BiSe2 [C2/m], sheet, 2 layers by HSEsol+SOC → ionization energy 5.29 eV
monoclinic Ga6Te2Se3S [Cm], nanosheet, N = 2 layers by revTPSS (remark: doubtful) → ionization energy 5.55 eV
orthorhombic ordered AlP0.6Sb0.4(100) slab [Imm2], 8.1 Å thick film by DFT (LDA) → ionization energy 5.54 eV
orthorhombic beryllium silicon nitride(100) slab, 5.0 Å thick film by DFT-HSE06 → ionization energy 6.49 eV
rhombohedral cadmium(II) sulfide (CdS) [R3m], (11-20) face, 6.2 Å thick film by DFT (LDA) → ionization energy 6.21 eV; vs measured: CdS (P63mc): ionisation energy 7.21 eV
orthorhombic Ga3NP2(010) slab [Imm2], 5.5 Å thick film by DFT-r2SCAN → ionization energy 5.81 eV
hexagonal YScCTe(11-20) slab [P63mc], 3.7 Å thick film by GAM → ionization energy 4.25 eV
trigonal Ga2BP3(11-20) slab [P3m1], 5.4 Å thick film by DFT-r2SCAN → ionization energy 5.35 eV
Sn2PtS4Se2, nanosheet by DFT-HSE06 (remark: doubtful) → ionization energy 6.57 eV
ScTaCo2Bi2 [Pmn21], (100) surface, 6.4 Å film by HLE16 → ionization energy 4.39 eV
CuBSSe [Cc], (010) surface, 14.4 Å film by DFT-PBEsol → ionization energy 5.13 eV
orthorhombic ordered Hg0.2Zn0.8Te(100) slab [Imm2], 4.3 Å thick film by DFT (LDA) → ionization energy 5.53 eV